First-principles data

crystal & symmetry & case & theory & remark & result \\
\hline
SrCaZrPbO6 & R3 & - & vdW-DF2 & - & Voigt–Reuss–Hill shear modulus 52.97 GPa; isotropic Young's modulus in the Voigt–Reuss–Hill (VRH) scheme 136.2 GPa; elastic stiffness coefficient c11 202.2 GPa; elastic stiffness coefficient c12 90.74 GPa; elastic stiffness coefficient c13 64.48 GPa; elastic stiffness coefficient c33 137.7 GPa \\
Ca2Zn3Ga4Sn & P-4m2 & neutral Sn-on-Ca antisite, 30-atom cell, from the pure elements & hybrid DFT (HSE06) & doubtful: it includes the strain energy of another functional's geometry & formation enthalpy 2.4 eV \\
MgZn5S5Se & P3m1 & neutral Zn-on-Mg antisite, 48-atom cell, from the pure elements & DFT (r2SCAN) & - & formation enthalpy 1.3 eV \\
La2SnI2 & P-3m1 & neutral Ar interstitial, 35-atom cell, from the pure elements & r2SCAN+D3(BJ) & - & formation enthalpy 0.8 eV \\
barium magnesium tantalate & P-3m1 & Mo substituting for Ta, substitution level 1/6 & MVS & doubtful: differences from other cells or methods may come from unequal k-meshes, smearings or other settings & max. atomic spin moment ms 0.776 Bohr magnetons \\
calcium pyroniobate (110) & C2/m & 5.5 Å thick film & hybrid DFT (HSE06) & - & electron affinity 2.3 eV \\
TiTaCo2Al4 & P4mm & Hf substituting for Ta, substitution level 1/4 & DFT-PBEsol & - & ΔE_sub -0.3 eV \\
Mo4S4Se3Te & P1 & As substituting for S (site 1 of 4), 1 in 8 & HSE06+D3(BJ) & - & calculated HOMO-LUMO energy gap ΔEHL 0.000 eV \\